Simulation summary

formula & symmetry & system & method & result \\
\hline
Mn$_2$Au$_3$ & I4/mmm, no. 139 & (001)-plane biaxial strain: +2% & rSCAN & density of states within about 0.2 eV of the Fermi level 0.358 states/eV per atom; spin polarisation near the Fermi level -20.10 %; largest spin moment on one atom 4.150 μB \\
iron(III) sulfide (Fe$_2$S$_3$) & C2/m, no. 12 & - & BLYP & density of states within about 0.2 eV of the Fermi level 0.841 states/eV per atom; spin polarisation near the Fermi level -41.58 % \\